Simulation summary

Formula; Case; Method; Remark; A_iso(¹³⁹La) [MHz]; Anisotropic ¹³⁹La hyperfine coupling constant b (A∥ = a + 2b) [MHz]
A-La2O3; cobalt replacing lanthanum, charge 0, spin 2, about Cs symmetry, nucleus: La with 7 O at 2.36 to 2.73 Å, 3.9 Å from the atom with the most spin, mean of 2 alike; DD-PBE0 on HSE06 geometries; "hardly checked against measurements for such a metal; the isotropic part lacks core polarization"; 3.63; 0.81